First-principles data

| Crystal | Symmetry | Functional | B$_{0}$ [GPa] |
|---|---|---|---|
| IrCoZn$_{6}$ intermetallic | Pmm2 | GGA-PBEsol | 151 |